Computed values

Ba₂AuAl₇ (P4̄m2, tetragonal)
functional: PBEsol
D(E) averaged from about 0.2 eV below to about 0.2 eV above E_F: 0.334 states/eV per atom